Calculated properties

TASK on r2SCAN geometries gives AlN (space group P63mc) doped with 1.3×10²¹ cm⁻³ Bi (2.78% of the N sublattice) (neutral dopants in a periodic supercell, undoped r2SCAN lattice parameters, without SOC) (remark: not checked against measurements) a theoretical centroid of the Bi p-derived gap state above the VBM of 2.06 eV, a theoretical lower bound of the Bi p defect band in the gap, referenced to the VB edge of 1.81 eV, a theoretical E_top(Bi p gap level) − E_VBM of 2.46 eV, an occupied fraction of the Bi p-like level inside the energy gap of 100 % and a projected weight on Bi of the Bi p-orbital gap state of 46 %.